Calculated properties

Calculations on La$_2$Cu$_3$Si (#69) with DFT-r2SCAN yield a single-crystal elastic constant C11 of 85.3 GPa, a single-crystal elastic constant C12 of 60.5 GPa, a single-crystal elastic constant C13 of 67.0 GPa, a single-crystal elastic constant C22 of 124 GPa, a single-crystal elastic constant C23 of 64.5 GPa and a single-crystal elastic constant C33 of 122 GPa. Calculations on Sc$_5$HfZn$_4$ (#123) with DFT-r2SCAN yield a single-crystal elastic constant C11 of 132 GPa, a single-crystal elastic constant C12 of 49.9 GPa, a single-crystal elastic constant C13 of 64.8 GPa, a single-crystal elastic constant C33 of 115 GPa, a single-crystal elastic constant C44 of 77.8 GPa and a single-crystal elastic constant C66 of 63.1 GPa. With r²SCAN+rVV10, we obtain for CH$_3$N$_2$ORb (#61) a single-crystal elastic constant C11 of 41.3 GPa, a single-crystal elastic constant C12 of 17.5 GPa, a single-crystal elastic constant C13 of 21.6 GPa, a single-crystal elastic constant C22 of 32.9 GPa, a single-crystal elastic constant C23 of 19.8 GPa and a single-crystal elastic constant C33 of 43.5 GPa. With DFT-r2SCAN, we obtain for TiNbMo2 (Fm-3m) a single-crystal elastic constant C11 of 291 GPa, a single-crystal elastic constant C12 of 157 GPa and a single-crystal elastic constant C44 of 26.6 GPa.